1. m-phase HfO2(001) on an amorphous SiO2 layer, Hf atom (bonded to 2 H at 2.02 Å and 6 O at 2.10 to 2.40 Å; bonded to the added H; 1.4 Å into the monoclinic HfO2 from the interface) at an O vacancy with added 2 H (charge 0; 1.2 Å into the monoclinic HfO2 from the interface) in a stack: r²SCAN ΔSCF on HSE06 geometries (remark: atoms' shifts narrowly missed their lab check; one small model of the interface; the frozen core made Hf's shifts 21% too large in test molecules) core-level Hf 4f binding-energy shift (relative to the same atom without the defect) -0.19 eV
2. Ti substituting for Si at the coincidence interface of Si-terminated CoSi2(111) with Ta-terminated WC-type TaN(0001), one solute atom per 0.86 nm², matched at 7:12 surface cells, rotated by 10.9°, TaN strained by -2.2% and -2.2%: RPBE (remark: not checked against measurements; an idealized interface, with no sites tried inside the TaN) segregation energy from a substitutional site in bulk CoSi2 (negative if bound) (most stable site) -0.55 eV
3. neutral loss of OH on electron ionization of gaseous FeO(OH)2 (products: FeO(OH)⁺ + OH + 2 e⁻): PBE0-D3(BJ)//ωB97X-D3(BJ) (remark: not checked against measurements) thermochemical threshold energy at 0 K 12.49 eV
4. borophosphosilicate glass (BPSG) with 3 B and 2 P atoms per 14 Si atoms (Si28B6P4O75 cell), reaction P=O + NH3 → P(NH2)-OH of one molecule with one P=O bond, at one 1.45 Å bond picked as typical, with the attacked P bonded to O at 1.45, O at 1.56, O at 1.57 and O at 1.58 Å, and the double bond's O to 1 P: PBE0-D3(BJ) on r²SCAN+rVV10 geometries (remark: the same calculation in r2SCAN+rVV10 missed its lab check on reaction energies; the glass is a bond-switching model) reaction energy (from the free gas and the empty glass, negative if favourable) 0.55 eV
5. gas-phase DEA pathway of TaCl5(CO) with TaCl5⁻ as the ionic fragment and CO as the neutral fragment: B2GP-PLYP-D3(BJ)//ωB97X-D3(BJ) (remark: not checked against measurements) thermochemical threshold energy at 0 K -2.01 eV
6. cubic BAs in F-43m, Ru on B's site, charge +1, no free-carrier scattering, 1e20 defects/cm³: r²SCAN + T-matrix and Boltzmann transport (remark: this method missed its lab check on dopants that give free carriers) mean phonon-defect scattering rate from the mass change alone (1.5 THz) 0.40 ns⁻¹, mean phonon-defect scattering rate from the mass change alone (2 THz) 1.6 ns⁻¹, mean phonon-defect scattering rate from the mass change alone (3 THz) 18 ns⁻¹, mean phonon-defect scattering rate from the mass change alone (4 THz) 100 ns⁻¹, mean phonon-defect scattering rate from the mass change alone (6 THz) 33 ns⁻¹, mean phonon-defect scattering rate from the mass change alone (8 THz) 38 ns⁻¹
7. gaseous tris(methylcyclopentadienyl)scandium (Sc(MeCp)3), C atom (bonded to H, 2 C and Sc; C-C 1.41 to 1.42 Å, C-Sc 2.50 Å; one of 6 alike), isolated molecule: r²SCAN on r²SCAN+rVV10 geometries Bader charge of C (ground state) -0.17 e, Bader charge of C (with the core hole, counting its charge) -1.29 e, range of the initial-state C 1s shifts over the like atoms (highest less lowest) 0.09 eV
8. pristine TiN(100), Cl atom (in ClH2Si; bonded to Si, and to Ti of the surface) of reacted SiH2Cl2 (split into ClH2Si (on Ti) and Cl (on Ti)), coverage 0.86 per nm²: PBEsol ΔSCF on r²SCAN+rVV10 geometries (remark: not checked against measurements; other products may be lower) core-level Cl 2p3/2 binding-energy shift (relative to Cl bonded to Si in gaseous SiH2Cl2, after adding the adsorbate-free surface's work function) -4.06 eV
9. the fourth transition state in the aqueous cleavage of the Ge-O bond of GeF3-OGe(OH)3 (a cluster model of GeO2) by HF with H3O⁺, 3 further explicit waters, etchant at 1 mol/L, its parts already together, associative path; at this point: Ge-O breaks and H transfer: B3LYP-D4/C-PCM Ge-O distance (bond to the leaving group) 2.498 Å, magnitude of the imaginary frequency 58 cm-1
10. cyclo[CH2CH2CH2CH2CH2CH2CHCH]* on Ru(0001): rev-vdW-DF2 zero-point energy change on adsorption -0.07 eV, net Bader charge on the adsorbate -0.26 e, work function change on adsorption (one adsorbate per 1.02 nm²) -1.11 eV, highest harmonic wavenumber of the adsorbate 2971 cm-1
11. amorphous oxide of Ga and Zn in the atomic ratio 2:1, Zn atom (bonded to 4 O; 3.00 Å from the defect) at an O vacancy (charge +2; the missing O was bonded to 3 Ga; nearest metals Ga at 2.4 Å, Ga at 2.5 Å, Ga at 2.6 Å, Ga at 2.8 Å and Zn at 3.0 Å): HSE06 on r²SCAN geometries (remark: such values missed their lab check; a learned potential made the glass; includes a lasting rearrangement of the glass) quadrupole coupling C_Q of ⁶⁷Zn -19.2 MHz
12. oxygen vacancy near the a-ZrO2/a-SiO2 interface, 0.3 Å into the amorphous ZrO2 from interface 1, at a site bonded to 1 Si + 1 Zr: hybrid DFT (HSE06) (remark: one site in one model) net spin moment (charge state +1) 1 μB, shortest distance across the vacancy, Si-Zr (charge state +1) 3.30 Å, largest Hirshfeld spin of one atom, on Si (charge state +1) 0.51 μB
13. GaN(0001), with three F for every four top Ga atoms, etch step *GaF2 + HCl(g) → *GaF2-Cl + H (on 1 N) (HCl splitting its H-Cl bond), 1.05 nm² cell: ωB97M-V//r²SCAN+rVV10 (remark: not checked against measurements; other bonds change too; the polar slab has an unscreened field) reaction energy (from the separated reactants to the product) -0.90 eV
14. gaseous Ru(EtCp)(CO)2, name: dicarbonyl(ethylcyclopentadienyl)ruthenium: ωB97M-V without VV10//ωB97X-D3(BJ) dipole moment 3.08 D
15. the reaction CH3CHCH* → CH3CCH* + H* on Ni(111): rev-vdW-DF2 (remark: not checked against measurements) reaction energy (each species adsorbed separately) -0.64 eV
16. amorphous InGaZnO4, Zn atom (bonded to 5 O; 2.42 Å from the defect) at an O vacancy (charge +2; the missing O was bonded to 1 In and 3 Zn; nearest metals Zn at 2.0 Å, In at 2.2 Å, Zn at 2.4 Å, Zn at 2.7 Å and Zn at 3.3 Å): HSE06 on r²SCAN geometries (remark: such values missed their lab check; a learned potential made the glass; includes a lasting rearrangement of the glass) quadrupole coupling C_Q of ⁶⁷Zn -23.5 MHz
17. the reaction Ir(cod)Cp(g) + 26 H2O(g) → Ir(s) + 13 CO2(g) + 69/2 H2(g), cod: 1,5-cyclooctadiene: ωB97M(2) with measured sublimation enthalpies (remark: the same calculation in ωB97M-V missed its lab check) reaction enthalpy at 298 K 10.52 eV
18. Pt at the bcc Mo Σ5 (310)[001] symmetric tilt GB, most stable site, one solute atom per 0.78 nm²: DFT (r2SCAN) shortest Pt-Mo distance from the solute 2.56 Å, Bader charge of the Pt solute -1.33 e, Voronoi volume of the Pt solute 16.7 Å³
19. β-Si3N4 in P63/m, B on Si's site next to Hf on Si's site, charge -1, C1 but nearly Cs symmetry, local vibrational mode: the highest of 3, in a phonon gap: DFT (r2SCAN) (remark: its lab check passed, but had no case like this) isotope shift of the harmonic wavenumber (¹⁰B in place of ¹¹B at the defect's B) 8.2 cm-1
20. the gas-phase dissociative electron attachment e⁻ + TiF3Cl → TiF3⁻ + Cl: ωB97M-V//ωB97X-D3(BJ) (remark: not checked against measurements) thermochemical threshold energy at 0 K 2.83 eV
21. Ruddlesden-Popper-type Ba2TiO4, (001) film at +2% biaxial strain, space group Cmcm, the ideal Ruddlesden-Popper cell's axes a ≤ b, single domain at 0 K and fixed strain: r²SCAN+rVV10 with PBEsol's Born charges and ε∞ (remark: this method missed its lab check) mean static permittivity 30.4, static permittivity normal to the film 18.2, static permittivity along a 36.5, static permittivity along b 36.5, static permittivity along c 18.2
22. gas-phase reaction SnH3(hmds) → SnH2 + SiMe3(NHSiMe3), hmds: bis(trimethylsilyl)amido: transition-state theory on CCSD(T)//PBE0-D3(BJ) (remark: not checked against measurements) log10 of the high-pressure rate constant in s⁻¹ (200 °C) -8.3, log10 of the high-pressure rate constant in s⁻¹ (300 °C) -4.6, log10 of the high-pressure rate constant in s⁻¹ (400 °C) -1.9
23. gas-phase reaction [CaF2]2 → 2 CaF2: a collision-limit estimate on ωB97M(2)//PBE0-D3(BJ) (remark: not checked against measurements) log10 of an upper bound on the high-pressure rate constant in s⁻¹ (200 °C) -11.5, log10 of an upper bound on the high-pressure rate constant in s⁻¹ (300 °C) -6.3, log10 of an upper bound on the high-pressure rate constant in s⁻¹ (400 °C) -2.7
24. clean Si(001)-(2×1) with a single substitutional Sb in the top layer, at the nearest equivalent site not directly bonded to the reaction site, reaction SiH2Cl2(g) → SiHCl2* + H* (dissociative adsorption) at the two atoms of one dimer (bare Si and bare Si), 2.36 nm² cell: r²SCAN+rVV10 length of the new Si-Si bond in the product 2.32 Å, length of the new H-Si bond in the product 1.49 Å
25. [MoOF4(H2O)]- (solvent: water), octahedral, doublet: ωB97M-V/SMD//B3LYP-D4 with 12 explicit outer waters total intrinsic atomic orbital charge on the outer waters -0.09 e
26. the gas-phase reaction SF6 → SF5 + F: a collision-limit estimate on ωB97M-V//PBE0-D3(BJ) (remark: not checked against measurements) log10 of an upper bound on the high-pressure rate constant in s⁻¹ (200 °C) -28.0, log10 of an upper bound on the high-pressure rate constant in s⁻¹ (300 °C) -19.8, log10 of an upper bound on the high-pressure rate constant in s⁻¹ (400 °C) -14.0
27. cleavage of the Si–Si bond in the Si cluster model SiH2(OH)-SiH(SiH3)2 by aqueous OH⁻, 3 further explicit waters, etchant at 1 mol/L, direct path with no adduct: ωB97M-V/C-PCM//B3LYP-D4 (remark: this method missed its lab check) Gibbs energy of the reactant complex relative to the separated reactants (25 °C) -15.8 kJ/mol, Gibbs energy of the first transition state relative to the separated reactants (Si-O forms, Si-Si breaks and H transfer, 25 °C) 52.5 kJ/mol, Gibbs energy of the intermediate relative to the separated reactants (with the bond broken and a new group on the center, 25 °C) -42.9 kJ/mol, Gibbs energy of the second transition state relative to the separated reactants (H transfer, 25 °C) -25.8 kJ/mol, Gibbs energy of the product complex relative to the separated reactants (25 °C) -97.5 kJ/mol
28. gas-phase reaction Mo((CH3)3CN)2Cl2 → Mo((CH3)3CN)Cl2 + (CH3)3CN: a collision-limit estimate on ωB97M-V//PBE0-D3(BJ) with Lindemann falloff (remark: not checked against measurements; unsure, as CCSD(T) disagrees; a species has a lower, rearranged form) log10 of an upper bound on the rate constant in s⁻¹ (300 °C, in 100 Pa of N2) -15.4
29. breaking of the In-O bond in [In(OH)3-OSi(OH)3]⁻ (a model cluster for indium silicate) by HCl in aqueous solution, 3 further explicit waters, etchant at 1 mol/L, its parts already together, an alternative to the lowest path found, a path on which the metal first binds the new group: ωB97M-V/C-PCM//B3LYP-D4 (remark: this method missed its lab check; the metal has fewer neighbors than in many solids, so may react far more easily than its film; the metal may hold too few waters; ωB97M-V's barriers on metals are below measured ones; forms with a further bridge, which can be much lower, were left out) Gibbs energy barrier at 25 °C (largest rise from the reactants or any minimum reached first) 41.5 kJ/mol
30. Si(110) surface with all other sites capped by H, band of the bend of SiH bonded to Ge and two Si (2 modes per cell) at the reacting site before the step Cl* + H* → HCl(g) (at two bonded surface atoms (Ge-Cl and Ge-H)), 1.3 nm² cell: DFT (PBEsol) (remark: not checked against measurements; rough, from few k-points) infrared intensity (per cell, summed over both in-plane directions) 660 km/mol
31. AlClF2* on Al/Ir-terminated IrAl(110): r²SCAN+rVV10//rev-vdW-DF2 (remark: the same calculation in rev-vdW-DF2 missed its lab check) adsorption energy (negative if bound) -2.47 eV, formation energy (against Al(s), HCl(g), HF(g) and H2(g)) -6.05 eV
32. an isolated pair of neutral Mo and La atoms, lowest electronic state found, the interaction energy over the bare nuclei's repulsion: scalar-relativistic r²SCAN (remark: not checked against measurements) screening function (0.8 Å apart) 0.0148, screening function (0.9 Å apart) 0.0105, screening function (1 Å apart) 0.00747